Task: estimate the r2SCAN meta-GGA result for Al₃C (#166).
Answer: E_form -0.01 eV atom⁻¹